Calculated properties

Crystal, Symmetry, Case, Theory, Remark, Substitution energy [eV]
trigonal Bi2STeCl2, #156, "point defect Br_Cl (site 1 of 2), 1 in 8", rVV10, -, 0.23
coesite (SiO2), C2/c, "Bi substituting for Si (site 2 of 2), 1 in 8", MACE-MPA-0 (machine-learned potential), -, 6.91
rhombohedral Sc3Al2N5, #166, "point defect S_N (site 3 of 3), 1 in 20", LDA, doubtful: it includes the strain energy of another functional's geometry, 2.25
triclinic BaSi7P10, #1, "point defect Se_P (site 3 of 10), 1 in 20", r2SCAN, doubtful, 0.68
Pb6CdTe7, I4/mmm, "In substituting for Pb (site 2 of 3), 1 in 12", PBEsol, -, 0.37
Cu2HgIn2S5, P1, "Zn substituting for In (site 1 of 2), 1 in 8", PET-MAD-S 1.6 (machine-learned potential), -, -0.14
tetragonal SrCa2Ga2, #127, "point defect K_Sr, 1 in 6", HSE06, -, 0.76
hexagonal BaMg6Zn4, #187, "point defect Sn_Zn (8-fold site), 1 in 12", PBEsol, -, -0.63
monoclinic Co2Zr3Si4, #12, "point defect Sc_Zr (13-fold site), 1 in 9", HSE06, -, 0.06
monoclinic NiPtBi2O8, #10, "point defect Sb_Bi, 1 in 4", LDA, doubtful: it includes the strain energy of another functional's geometry, -1.57
tetragonal PuGe3, #123, "point defect Y_Pu, 1 in 8", MACE-MPA-0 (machine-learned potential), -, 0.23
delta-AuSn, #194, "point defect Pt_Au, 1 in 16", HSE06, -, -1.04
CaH2PbO2Br2, Cm, "I substituting for Br (site 2 of 2), 1 in 8", HSE06, doubtful: it includes the strain energy of another functional's geometry, 0.60
tetragonal CuRh2O4, #141, "point defect S_O, 1 in 16", r2SCAN, -, 1.06
alpha-Zr2N2S, -, "point defect O_N, 1 in 12", r2SCAN, doubtful, -2.32
cubic ZrNi4In, #216, "point defect Au_Ni, 1 in 16", vdW-DF-C09, doubtful: it includes the strain energy of another functional's geometry, 0.55
MAX-phase Mo2GaC, -, "point defect Co_Mo, 1 in 16", LDA, doubtful: it includes the strain energy of another functional's geometry, 0.54
monoclinic SrBiO3, #15, "point defect Sn_Bi (site 2 of 2), 1 in 8", AM05, doubtful: it includes the strain energy of another functional's geometry, -1.46
trigonal MoP, #156, "point defect Pb_Mo, 1 in 18", MACE-MPA-0 (machine-learned potential), -, 4.85
rhombohedral Li2OsCl6, #148, "point defect Ta_Os, 1 in 4", LDA, doubtful: it includes the strain energy of another functional's geometry, -4.90
tetragonal MnGaGe, #129, "point defect Na_Ge, 1 in 8", PET-OMat-S (machine-learned potential), -, 1.84
Ru3CoRh2Al6, Cmmm, "Ni substituting for Co, 1 in 4", SOGGA, -, -0.32
NiAgCu2In8, C222, "Co substituting for Cu (next to 8 In and 2 Ni), 1 in 6", r2SCAN, -, 0.36
Th3P4-type La3Te4, -, "point defect Br_Te, 1 in 16", AM05, doubtful: it includes the strain energy of another functional's geometry, 0.00
MgPt2Ga, I4/mmm, "Li substituting for Mg, 1 in 8", r²SCAN+D3(BJ), -, -0.09
cubic Fe5Al8, #217, "point defect Zn_Al (11-fold site), 1 in 16", r2SCAN, -, 0.31
rhombohedral Mg3CdZn2S6, #160, "point defect P_S (site 5 of 6), 1 in 18", SevenNet-l3i5 (machine-learned potential), -, 1.92
orthorhombic Cu2SiSe3, #44, "point defect Cl_Se (next to 3 Cu and 1 Si), 1 in 15", r2SCAN, -, 0.38
chalcopyrite AgInS2, #122, "point defect Mo_Ag, 1 in 8", r2SCAN, -, 2.63
orthorhombic Sn4GeSi3, #38, "point defect P_Ge, 1 in 4", PET-OMAD-S+D3(BJ) (machine-learned potential), -, 0.02
tetragonal V7Rh, #139, "point defect Cr_V (next to 1 Rh and 13 V), 1 in 28", r2SCAN, -, 0.23
Cr2GaC MAX phase, #194, "point defect Hg_Ga, 1 in 8", LDA, doubtful: it includes the strain energy of another functional's geometry, 2.54